| Crystal | Space group | Method | Site magnetic moment (max.) [μ_B] | Magnetization [T] | Magnitude of the spin polarization at the Fermi level [%] |
|---|---|---|---|---|---|
| MnIrAs | No. 62 | r²SCAN | 3.97 | 1.01 | 4 |